Calculated properties

WC predicts that a sheet of BiSbTe₃ (+3% biaxial strain in its plane) has a hole mass (harmonic mean over directions) of 0.671 m_e.
PBE gives ZrGeSi₂O₈ (No. 143) (at 2 GPa) (remark: doubtful) a hole mass (harmonic mean over directions) of 2.722 m_e.
LDA predicts that BiGaS₂Te (No. 44) has a hole mass (harmonic mean over directions) of 1.308 m_e.
GLLB-SC gives Ta₃VO₁₀ (No. 6) a hole mass (harmonic mean over directions) of 3.006 m_e.
r2SCAN gives GeTiO₄ (No. 149) (+0.5% biaxial strain in the (0001) plane) (remark: doubtful) a hole mass (harmonic mean over directions) of 2.526 m_e.
PBE predicts that alpha-aluminium fluoride (at 6 GPa) (remark: doubtful) has a hole mass (harmonic mean over directions) of 4.429 m_e.
PBE gives Ge₃Si₂ (No. 160) (-1.6% biaxial strain in the (0001) plane) a hole mass (harmonic mean over directions) of 0.108 m_e, an energy relative to the unstrained cell of 6.787 meV/atom and a mean in-plane stress, positive in tension of -3.032 GPa.
PBE gives geikielite (MgTiO3) (R-3) (remark: doubtful) a hole mass (harmonic mean over directions) of 2.658 m_e.
In the lab, unstrained SiC (phase not stated) shows a hole mass of 1 m_e (mean value). GFN1-xTB (tight binding) predicts that 8H-SiC (P63mc) (+1.6% uniaxial strain along [1-100]) has a hole mass (harmonic mean over directions) of 0.851 m_e.
AM05 predicts that NaCu2Br3 (Cmcm) has a hole mass (harmonic mean over directions) of 2.409 m_e.
LDA (VWN) gives titanium orthosilicate (No. 65) a hole mass (harmonic mean over directions) of 1.782 m_e.
PBEsol gives HfZr₃O₈ (No. 121) (remark: doubtful) a hole mass (harmonic mean over directions) of 1.516 m_e.
PBE predicts that SrCaPt3O8 (R3m) (-2.4% uniaxial strain along [11-20]) has a hole mass (harmonic mean over directions) of 2.721 m_e, an energy relative to the unstrained cell of 3.958 meV/atom and a uniaxial stress, positive in tension of -3.598 GPa.
revTPSS gives ScInAl₂O₆ (No. 146) (-4.5% uniaxial strain along [0001]) a hole mass (harmonic mean over directions) of 0.860 m_e.
r2SCAN predicts that CdZn3Te4 (P3m1) (+1.2% biaxial strain in the (0001) plane) has a hole mass (harmonic mean over directions) of 0.303 m_e.
r2SCAN gives TaVO₅ (No. 6) (at 9 GPa) a hole mass (harmonic mean over directions) of 1.720 m_e.
WC predicts that GaAl₂Sb₃ (No. 156) (remark: doubtful: the gap is so narrow that the bands may be inverted) has a hole mass (harmonic mean over directions) of 0.073 m_e.
PBE gives K₂SbNbO₆ (No. 225) (remark: doubtful) a hole mass (harmonic mean over directions) of 1.488 m_e.
AM05 predicts that rock-salt sodium bromide (-2.4% biaxial strain in the (001) plane) has a hole mass (harmonic mean over directions) of 0.990 m_e, an energy relative to the unstrained cell of 5.783 meV/atom and a mean in-plane stress, positive in tension of -1.247 GPa.
PBE gives β-quartz silicon dioxide (+1% biaxial strain in the (11-20) plane) (remark: doubtful) a hole mass (harmonic mean over directions) of 2.936 m_e.
vdW-DF-cx predicts that WSSe (P-6m2) (-2% biaxial strain in the (0001) plane) (remark: doubtful) has a hole mass (harmonic mean over directions) of 0.836 m_e.
PBE+D3(BJ) predicts that BeBrCl (No. 55) (-2% uniaxial strain along [001]) has a hole mass (harmonic mean over directions) of 2.261 m_e, an energy relative to the unstrained cell of 1.748 meV/atom and a uniaxial stress, positive in tension of -1.076 GPa.
optB88-vdW gives Ge₄S₃Se₅ (No. 5) a hole mass (harmonic mean over directions) of 1.563 m_e.
Experimentally, unstrained ZnO (wurtzite, P63mc) has a hole mass of 0.59 m_e. LDA predicts that wurtzite zinc(II) oxide (-1% uniaxial strain along [1-100]) has a hole mass (harmonic mean over directions) of 0.440 m_e, an energy relative to the unstrained cell of 0.413 meV/atom and a uniaxial stress, positive in tension of -1.188 GPa.
GLLB-SC gives Zn₄S₃Te (No. 8) (-3% biaxial strain in the (001) plane) (remark: doubtful) a hole mass (harmonic mean over directions) of 0.368 m_e.
PBE gives a sheet of SnGeBi₄Te₈ (+3% uniaxial strain in its plane, at right angles to a shortest lattice vector, other dimensions held) a hole mass (harmonic mean over directions) of 0.372 m_e, an energy relative to the unstrained cell of 4.721 meV/atom and a uniaxial stress, positive in tension of 2.134 N/m.
PBEsol predicts that Cu₂InGaO₄ (No. 12) (+2% uniaxial strain along [001], other dimensions held) (remark: doubtful) has a hole mass (harmonic mean over directions) of 2.460 m_e.
GFN1-xTB (tight binding) predicts that WMoS4 (Pm) (+2.25% biaxial strain in the (001) plane) has a hole mass (harmonic mean over directions) of 0.726 m_e, an energy relative to the unstrained cell of 11.16 meV/atom and a mean in-plane stress, positive in tension of 4.474 GPa.
LDA predicts that Mo4SSe7 (Cm) (+1.6% uniaxial strain along [010], other dimensions held) has a hole mass (harmonic mean over directions) of 0.812 m_e.
PBE predicts that Al₄SbAs₃ (No. 215) has a hole mass (harmonic mean over directions) of 0.192 m_e, a shear modulus (Hill average) of 36.37 GPa, a Young's modulus (Hill average) of 91.25 GPa, an elastic constant C11 of 95.77 GPa and an elastic constant C12 of 45.02 GPa.
r2SCAN gives SnGe₂SiO₈ (No. 12) (+1% biaxial strain in the (001) plane) a hole mass (harmonic mean over directions) of 1.413 m_e, an energy relative to the unstrained cell of 2.357 meV/atom and a mean in-plane stress, positive in tension of 4.291 GPa.
PBEsol predicts that TaNbSb₂O₁₀ (No. 6) has a hole mass (harmonic mean over directions) of 1.814 m_e.